First-principles data

Q: What does PBEsol give for CsRhS2 [R-3m]?
A: The elastic tensor component C13 is 42.89 GPa, the elastic tensor component C33 is 99.61 GPa, the elastic tensor component C44 is 38.72 GPa, the Poisson's ratio νH in the Hill approximation is 0.268, the longitudinal wave velocity of the polycrystalline aggregate is 4.661 km s⁻¹ and the transverse acoustic velocity vT in polycrystalline form is 2.625 km s⁻¹.